formula	space group	case	experiment	method	remark	result
zinc-blende aluminum antimonide	-	Sr substitutional on Al	-	DD-RSH-CAM	not converged with the cell's size; spin-orbit coupling matters here, and is left out; this method missed its lab check	(+1/0) level relative to the valence band maximum 0.12 eV; (+1/0) level's depth below the conduction band minimum 1.67 eV
zinc-blende gallium(III) arsenide	-	Cu substitutional on Ga, net spin moment: 1 μB for charge -1, 0 μB for charge -2	GaAs (F-43m): defect level above the valence band = 0.15 eV (for Cu, double acceptor, first ionisation level), defect level above the valence band = 0.47 eV (for Cu, double acceptor, second ionization level)	r²SCAN	this method missed its lab check	(-1/-2) level relative to the valence band maximum 0.45 eV; (-1/-2) level's depth below the conduction band minimum 0.51 eV
cubic scandia	Ia-3	Mg substitutional on Sc, 6-fold O-coordinated Sc site, mean distance 2.12 Å, total magnetic moment 1 μB for q = 0 and 0 μB for q = -1, metastable configuration for q = 0	-	HISS	the same atoms are lower as another defect; the host itself traps this carrier about as well; this method missed its lab check	(0/-1) level relative to the valence band maximum 1.12 eV; (0/-1) level's depth below the conduction band minimum 5.53 eV
α-aluminum oxide	-	pair made of a Zn substitutional on Al and a C substitutional on O, most stable geometry for each charge state	-	r²SCAN	not checked against measurements	(+2/+1) level relative to the valence band maximum 2.26 eV; pressure coefficient of ε(+2/+1) − E_V -13 meV/GPa; pressure coefficient of E_C − ε(+2/+1) 62 meV/GPa
zinc-blende ZnSe	F-43m	Sn on Zn's site, net spin 0 μB at charge +2 and 1 μB at charge +1	-	DD-r2SCAN	-	(+2/+1) level relative to the valence band maximum 1.35 eV; (+2/+1) level's depth below the conduction band minimum 1.46 eV
La on Mo's site in free-standing monolayer 2H-MoSe2	-	-	-	dielectric-dependent range-separated hybrid r2SCAN	a charge is only barely stable; such values missed their lab check	(+1/0) level relative to the valence band maximum 0.14 eV; (+1/0) level's depth below the conduction band minimum 2.30 eV; absolute (+1/0) transition level (vacuum level = 0) -5.85 eV
bixbyite In2O3	Ia-3	N on O's site next to Zn on In's site, in its lowest form at each charge	-	r²SCAN	its two charges lie on unlike sites or axes; not checked against measurements	(+3/+2) level relative to the valence band maximum 0.31 eV; pressure coefficient of ε(+3/+2) − E_V -37 meV/GPa; pressure coefficient of E_C − ε(+3/+2) 70 meV/GPa
ScAl7N8	Cm	Mn substitutional on Al, atomically ordered alloy, substitution at the 2a Wyckoff site, 4 neighbouring N atoms, average site–N distance 1.91 Å	-	DD-RSH-CAM	less sure for a partly filled d or f shell; this method missed its lab check	(+2/+1) level relative to the valence band maximum 0.52 eV; (+2/+1) level's depth below the conduction band minimum 5.48 eV; (+1/0) level relative to the valence band maximum 1.43 eV; (+1/0) level's depth below the conduction band minimum 4.57 eV; (0/-1) level relative to the valence band maximum 2.11 eV; (0/-1) level's depth below the conduction band minimum 3.89 eV
BiSbTe3	P2/m	Cl substitutional on Te, ordered alloy, 1e site, 2 Sb + 4 Bi neighbours at a mean 3.23 Å	-	HSE06 + a hydrogenic model with r2SCAN's band mass	an unsure finite-size correction; spin-orbit coupling matters here, and is left out; this method missed its lab check	(+1/0) level relative to the valence band maximum 0.63 eV; (+1/0) level's depth below the conduction band minimum 0.00 eV
paratellurite (tellurium dioxide)	-	Mn substitutional on Te	-	HSE	less sure for a partly filled d or f shell; the host's gap may be too narrow; this method missed its lab check	(0/-1) level relative to the valence band maximum 0.97 eV; (0/-1) level's depth below the conduction band minimum 3.23 eV; (-1/-2) level relative to the valence band maximum 1.98 eV; (-1/-2) level's depth below the conduction band minimum 2.22 eV
HfO2	P42/nmc	Ir on Hf's site	-	DD-RSH-CAM	spin-orbit coupling matters here, and is left out; less sure for a partly filled d or f shell; an unsure finite-size correction	(+7/+6) level relative to the valence band maximum 1.16 eV; (+7/+6) level's depth below the conduction band minimum 6.18 eV
HZO (HfZrO4)	Pc	pair made of a Ta substitutional on Hf and a Mg substitutional on Hf, ordered alloy, lowest-energy configuration for each charge state	-	r²SCAN	its two charges lie on unlike sites or axes; not checked against measurements	(-1/-2) level relative to the valence band maximum 4.25 eV; pressure coefficient of ε(-1/-2) − E_V 16 meV/GPa; pressure coefficient of E_C − ε(-1/-2) -3 meV/GPa
O_i defect in amorphous Ga-Zn oxide, cation ratio Ga:Zn = 1:5	-	at a site where it rests at charge 0 as a peroxide ion, with O bonded to Ga at 1.93 Å, Zn at 2.03 Å, Zn at 2.18 Å, and O bonded to Zn at 2.07 Å, Ga at 2.25 Å	-	r²SCAN	a learned potential made the glass; not checked against measurements, and a related check on crystals missed; a single hole may be bound too weakly; one site in one model; includes a lasting rearrangement of the glass	(0/-1) level relative to the valence band maximum 0.00 eV; (-1/-2) level relative to the valence band maximum 0.43 eV
cubic yttria	-	vanadium substitutional on Y, Y site, CN = 6 (O), d_avg = 2.28 Å, M = 2 μB (q = 0), 3 μB (q = -1)	-	DD-r2SCAN	-	(0/-1) level relative to the valence band maximum 4.64 eV; (0/-1) level's depth below the conduction band minimum 2.17 eV
yttrium interstitial in amorphous hydrogenated silicon, 10 at.% hydrogen	-	most stable site in each amorphous cell, cell-averaged	-	PBEsol on r2SCAN geometries	not checked against measurements; a learned potential made the glass; charge or spin leaves the guest in some cells; this method may prefer other sites	(+2/+1) level relative to the valence band maximum 0.17 eV
zinc-blende AlP	F-43m	Au on Al's site	-	r2SCAN with HSE06 band edges	spin-orbit coupling matters here, and is left out; less sure for a partly filled d or f shell	(0/-1) level relative to the valence band maximum 1.13 eV; (0/-1) level's depth below the conduction band minimum 1.16 eV; (-1/-2) level relative to the valence band maximum 1.73 eV; (-1/-2) level's depth below the conduction band minimum 0.55 eV